When wurtzite MgSe in P6$_{3}$mc, No. 186 is calculated with LDA, the volume is 25.8 Å^3/atom.
When Ga$_{2}$Al$_{2}$Te$_{5}$Se in Cm, No. 8 is calculated with LDA (remark: doubtful: it includes the strain energy of another functional's geometry), the E$_{f}$ is -0.37 eV/atom.
When BaSrSn2N4 in I-4 (+0.5% uniaxial strain along [110]) is calculated with vdW-DF-cx, the strain energy per atom is -0.058 meV/atom and the tension-positive uniaxial stress is 0.002 GPa.
We ran LDA on In$_{2}$Al$_{5}$P$_{7}$ in R3m, No. 160 (remark: doubtful: it includes the strain energy of another functional's geometry) and found that its E$_{f}$ is -0.47 eV/atom.
When CaICl in C2/m, No. 12 is calculated with r²SCAN+rVV10 (remark: doubtful), the directional harmonic mean hole mass ⟨1/m$_{h}$*⟩⁻¹ is 1.045 m₀.
When ZrPtS2Se2 in C2/m is calculated with HISS+SOC, the theoretical E$_{g}$ is 1.24 eV.
We ran MACE-MPA-0 (machine-learned potential) on Hf$_{4}$TaW$_{3}$Si$_{4}$ in I-42m, No. 121 (biaxial ε$_{∥}$ = -2.25%, (001) plane) and found that its strain energy per atom is 22.72 meV/atom and its mean biaxial stress (tension positive) is -9.573 GPa.
When MgYScHfO$_{6}$ in R3, No. 146 (biaxial ε$_{∥}$ = -2.4%, (0001) plane) is calculated with r2SCAN (remark: without LO-TO splitting), the ω$_{max}$(Γ) is 701 cm⁻¹.
We ran r2SCAN on BaIr$_{2}$Co in R3m, No. 160 and found that its lowest optical-branch frequency at the BZ center (negative for an imaginary mode) is 48.57 cm⁻¹.
When Hf$_{2}$FeRh in P4/mmm, No. 123 is calculated with PBEsol (remark: without LO-TO splitting), the ω$_{max}$(Γ) is 211 cm⁻¹.
When NdInOSe$_{2}$ in P4/nmm, No. 129 is calculated with HSE06, the D(E) averaged from about 0.2 eV below to about 0.2 eV above E$_{F}$ is 0.648 states/eV per atom, the near-E$_{F}$ spin polarization is 100 % and the maximum site-projected spin moment is 2.916 μ_B.
We ran PBEsol on Ba$_{3}$SeO$_{6}$ in R-3, No. 148 and found that its ε(0) is 19.4.
When MgAu$_{2}$AgAl$_{2}$ in P-3m1, No. 164 is calculated with SevenNet-l3i5 (machine-learned potential), the lowest optical-branch frequency at the BZ center (negative for an imaginary mode) is 54.62 cm⁻¹.
We ran r2SCAN on Au$_{2}$Ag$_{8}$InSb in C2/m, No. 12 (2.5 GPa) (remark: doubtful) and found that its D(E) averaged from about 0.4 eV below to about 0.4 eV above E$_{F}$ is 0.236 states/eV per atom.
We ran PBEsol on Zn$_{2}$SiO$_{4}$ in Imma, No. 74 (remark: without LO-TO splitting) and found that its ω$_{max}$(Γ) is 748 cm⁻¹.
We ran PBEsol on MgCd$_{4}$O$_{5}$ in I-4, No. 82 (-1.5% axial strain in the [001] direction) and found that its volume is 15.1 Å^3/atom.
When In2GaAlSb4 in Amm2 is calculated with PBEsol, the volume is 31.6 Å^3/atom.
When HfTi2GeO8 in Cmmm is calculated with r²SCAN+rVV10, the theoretical E$_{g}$ is 2.28 eV.
We ran r²SCAN+rVV10+SOC on LaLuY$_{2}$O$_{6}$ in Pm, No. 6 (-0.5% axial strain in the [100] direction) and found that its volume is 13.9 Å^3/atom.
When NiP$_{2}$O$_{6}$ in C2/m, No. 12 is calculated with PBEsol (remark: doubtful), the volume is 12.3 Å^3/atom.
When ZnHgS$_{2}$ in P3m1, No. 156 is calculated with mTASK, the theoretical lowest direct bandgap is 1.467 eV.
We ran PBEsol on Ag$_{2}$CdSiSSe$_{3}$ in Cm, No. 8 (+2% biaxial strain in (001), no Poisson relaxation) and found that its lowest optical-branch frequency at the BZ center (negative for an imaginary mode) is 33.69 cm⁻¹.
We ran LDA on TiRh$_{2}$Li in P4/mmm, No. 123 (fixed TiRh$_{2}$Zn cell) and found that its D(E) averaged from about 0.2 eV below to about 0.2 eV above E$_{F}$ is 0.425 states/eV per atom and its Fermi velocity averaged over the Fermi surface is 5.522 10⁵ m/s.
When LaAuS$_{2}$ in Pnnm, No. 58 is calculated with SevenNet-l3i5 (machine-learned potential), the E$_{f}$ is -1.40 eV/atom.
When ScZrSnN in P-6m2, No. 187 (fixed ScTiSnN cell) is calculated with r2SCAN, the room-temperature resistivity is 18.2 uOhm cm.
We ran r2SCAN on NaLiAl$_{2}$Te$_{4}$ in I-4, No. 82 and found that its density ρ is 3.811 g/cm3, its mean nearest-neighbour (NN) spacing is 2.704 Å, its lattice parameter a is 6.759 Å, its lattice parameter c is 11.34 Å and its average Al-site bond length (4 nearest neighbors) is 2.626 Å.
When AgIn$_{2}$AsS$_{2}$ in I-4m2, No. 119 (4 GPa) is calculated with SevenNet-0 (machine-learned potential), the volume is 25.1 Å^3/atom.
We ran PET-OMat-S (machine-learned potential) on HfNiP in P-6m2, No. 187 and found that its E$_{f}$ is -1.10 eV/atom.
When Cd$_{2}$HfO$_{4}$ in C2/m, No. 12 (biaxial ε$_{∥}$ = +0.75%, (001) plane) is calculated with r²SCAN+rVV10, the volume is 13.4 Å^3/atom.
When SnGeSiO$_{6}$ in P312, No. 149 is calculated with PBEsol, the lowest optical-branch frequency at the BZ center (negative for an imaginary mode) is 200.2 cm⁻¹, the ⟨ε$_{∞}$⟩ is 4.265, the long-wavelength refractive index n$_{∞}$ averaged over polarisation directions is 2.065 and the double refraction (n$_{e}$ − n$_{o}$) is -0.030.
We ran r2SCAN on Lu$_{3}$ScS$_{4}$F$_{4}$ in I4mm, No. 107 and found that its volume is 15.0 Å^3/atom.
We ran r2SCAN on rutile SnO$_{2}$ (+2% biaxial strain in (100), no Poisson relaxation) and found that its mean nearest-neighbour (NN) spacing is 2.089 Å, its shortest O–X distance (X in the first shell) is 2.089 Å and its longest O–X distance (X = first-shell neighbor) is 2.099 Å.